Simulation summary

compound	system	method	remark	intrinsic coercive field for forward switching, from the steepest slope of the energy path [MV/cm]	intrinsic Ec from the steepest slope of the path (backward) [MV/cm]
Mg-Ti co-doped wurtzite AlN with 8.33% Mg and 8.33% Ti on the cation sites	(0001)-oriented film at -1% epitaxial strain, biaxial, one Al40Mg4Ti4N48 special quasirandom structure, uniform switching through the hexagonal layered (h-BN-type) phase	r2SCAN	the same calculation in r2SCAN+rVV10 missed its lab check; real films switch at far lower fields	35.2	33.9